Calculated properties

When Si2GeSn in P-4m2 is calculated with GFN1-xTB (tight binding), the lowest Γ-point phonon frequency excluding acoustic modes (imaginary reported as negative) is 40.32 cm⁻¹.

We ran PBE+D3(BJ) on indium(II) sulfide in P6̄m2 (in the unit cell of InSe) and found that its lowest Γ-point phonon frequency excluding acoustic modes (imaginary reported as negative) is 13.72 cm⁻¹.

We ran MACE-MPA-0+D3(BJ) (machine-learned potential) on ordered MoS₁.₅Se₀.₅ in P3m1 (-3% axial strain in the [11̄00] direction) and found that its lowest Γ-point phonon frequency excluding acoustic modes (imaginary reported as negative) is 19.39 cm⁻¹.

We ran PET-OMat-S (machine-learned potential) on Cl4 Na2 Ni1 in I4₁/amd and found that its lowest Γ-point phonon frequency excluding acoustic modes (imaginary reported as negative) is 25.34 cm⁻¹.

We ran PBEsol on Cd2SeTe in P3m1 (-1.6% biaxial strain in the (0001) plane) and found that its lowest Γ-point phonon frequency excluding acoustic modes (imaginary reported as negative) is 27.81 cm⁻¹.

We ran PBEsol on zinc-blende CuCl in F-43m (-0.75% biaxial strain in the (110) plane) and found that its lowest Γ-point phonon frequency excluding acoustic modes (imaginary reported as negative) is 184.5 cm⁻¹.

We ran PBE on Mg5 O6 Zn1 in P2/m (-1.2% axial strain in the [001] direction) and found that its lowest Γ-point phonon frequency excluding acoustic modes (imaginary reported as negative) is 141.4 cm⁻¹, its ⟨ε_∞⟩ is 3.442 and its long-wavelength refractive index n_∞ averaged over polarisation directions is 1.855.

We ran PBE on B1 lanthanum monoarsenide ((001) biaxial strain, ε = -3.6%) and found that its lowest Γ-point phonon frequency excluding acoustic modes (imaginary reported as negative) is 84.78 cm⁻¹.

When Al1 C1 Mn3 in Pm3̄m is calculated with PBEsol, the lowest Γ-point phonon frequency excluding acoustic modes (imaginary reported as negative) is 210.5 cm⁻¹.

When Fe2MnNi3B6 in Amm2 is calculated with SevenNet-0 (machine-learned potential), the lowest Γ-point phonon frequency excluding acoustic modes (imaginary reported as negative) is 104.0 cm⁻¹.

We ran PBEsol on SnS2 in Fd-3m and found that its lowest Γ-point phonon frequency excluding acoustic modes (imaginary reported as negative) is 57.52 cm⁻¹ and its birefringence (n_e − n_o) is 0.000. In the lab, SnS2 (CdI2 type, P-3m1) shows a size of the birefringence of 0.69 (single crystal, at 690 nm).

When Al3 Ga3 O12 W1 in R3 is calculated with PET-OMAD-S (machine-learned potential), the lowest Γ-point phonon frequency excluding acoustic modes (imaginary reported as negative) is 150.1 cm⁻¹.

When Ta2O5 in Cmmm (at 5 GPa) is calculated with PET-MAD-S 1.6 (machine-learned potential), the lowest Γ-point phonon frequency excluding acoustic modes (imaginary reported as negative) is -35.29 cm⁻¹.

We ran SevenNet-l3i5 (machine-learned potential) on F1 I1 Sr1 in P6₃/mmc and found that its lowest Γ-point phonon frequency excluding acoustic modes (imaginary reported as negative) is 45.69 cm⁻¹.

When wurtzite aluminum monophosphide in P6₃mc (+3% axial strain in the [11̄00] direction) is calculated with r2SCAN+D3(BJ)-ATM, the lowest Γ-point phonon frequency excluding acoustic modes (imaginary reported as negative) is 109.7 cm⁻¹ and the ⟨ε_∞⟩ is 7.399. In the lab, unstrained AlP (zinc-blende, F-43m) shows an electronic permittivity of 7.5.

We ran PBEsol on gadolinium oxytelluride in I4/mmm and found that its lowest Γ-point phonon frequency excluding acoustic modes (imaginary reported as negative) is 69.92 cm⁻¹.